First-principles data

With r2SCAN, we obtain for tetragonal CuAuSn intermetallic (space group I4/mmm) (+2% biaxial strain in the (001) plane) a V/N of 18 Å³/atom.
Calculations on Pb2HgSTe2 (space group I4/mmm) with r2SCAN yield a V/N of 32 Å³/atom.
With PET-OMAD-S (machine-learned potential), we obtain for orthorhombic zirconium tin tantalum nitride Zr3Sn3Ta2N2 (space group Fmmm) a V/N of 18 Å³/atom.
With PBEsol, we obtain for triclinic Hg2Cd2S2TeSe (space group P1) a V/N of 28 Å³/atom.
Calculations on cubic beryllium germanide Be2Ge (space group Fm-3m) with PBEsol yield a V/N of 13 Å³/atom.
With PBEsol, we obtain for MgLa3O (space group Pm-3m) (at 0.5 GPa) a V/N of 25 Å³/atom.
With PBEsol, we obtain for Sr3SiS (space group Pm-3m) a V/N of 34 Å³/atom.
Calculations on rhombohedral Ba3Be3As2PH3 (space group R3) with HSE06 yield a V/N of 18 Å³/atom.
Calculations on rhombohedral Sr2PI (space group R-3m) with HSE06 yield a V/N of 35 Å³/atom.
With HSE06, we obtain for tetragonal PtCd8 intermetallic (space group I4/mmm) a V/N of 20 Å³/atom.
With PBEsol, we obtain for orthorhombic Ti3Mo5 intermetallic (space group Pbam) a V/N of 15 Å³/atom.
Calculations on tetragonal RhCo4Ga5 intermetallic (space group P4/mmm) (+1% uniaxial strain along [001]) with r2SCAN (remark: doubtful) yield a V/N of 12 Å³/atom.
Calculations on tetragonal CdNbPt2 intermetallic (space group P4/mmm) with TPSS yield a V/N of 17 Å³/atom.
With PBEsol, we obtain for Cs2Rb2KCuSb2 (space group R-3m) (-2% biaxial strain in the (10-10) plane) a V/N of 39 Å³/atom.
Calculations on tetragonal barium titanium tin oxide BaTiSn2O6 (space group P4mm) with OFR2 (remark: doubtful: it relaxed to a cell whose proportions differ from the given one's by over 8%) yield a V/N of 14 Å³/atom.
Calculations on tetragonal Fe4CoNi15 intermetallic (space group P4/mmm) (at 3 GPa) with MACE-MPA-0 (machine-learned potential) yield a V/N of 11 Å³/atom.